{"formula": "Ca2Pd3Si", "sg": "R-3m", "case": "neutral Ca vacancy, 24-atom cell, from the pure elements", "xc": "MS0", "remark": "doubtful: it includes the strain energy of another functional's geometry", "ΔE_f [eV]": 1.4}
{"formula": "monoclinic Sc5ZrSb6", "sg": "No. 12", "case": "neutral Sc monovacancy (V_Sc) (site 2 of 3), 48-atom supercell, referenced to the pure elements", "xc": "r2SCAN+D3(BJ)-ATM", "ΔE_f [eV]": 3.1}
{"formula": "rhombohedral CuInHf2O6", "sg": "No. 146", "case": "neutral Hf self-interstitial (Hf_i), 70-atom supercell, referenced to the pure elements", "xc": "HSE06+D3(BJ)", "remark": "doubtful: it includes the strain energy of another functional's geometry", "ΔE_f [eV]": 1.1}
{"formula": "cubic NiTl2OsO6", "sg": "No. 225", "case": "neutral Ni monovacancy (V_Ni), 40-atom supercell, referenced to the pure elements", "xc": "DFT-r2SCAN", "remark": "not the ground state", "ΔE_f [eV]": 2.6}
{"formula": "monoclinic Y5HfN6", "sg": "No. 12", "case": "neutral Y monovacancy (V_Y) (site 3 of 3), 36-atom supercell, referenced to the pure elements", "xc": "r2SCAN+D3(BJ)-ATM", "ΔE_f [eV]": 5.4}
{"formula": "monoclinic Mg3Zn3S2Te4", "sg": "No. 8", "case": "neutral S monovacancy (V_S) (next to 1 Mg and 3 Zn), 36-atom supercell, referenced to the pure elements", "xc": "DFT-PBEsol", "ΔE_f [eV]": 3.4}
{"formula": "monoclinic strontium tin oxide", "sg": "No. 11", "case": "neutral O monovacancy (V_O) (site 1 of 3), 30-atom supercell, referenced to the pure elements", "xc": "DFT-HSE06", "ΔE_f [eV]": 2.6}
{"formula": "Ti2WCo", "sg": "P4/mmm", "case": "neutral Ti vacancy, 32-atom cell, from the pure elements", "xc": "DFT-r2SCAN", "ΔE_f [eV]": 3.6}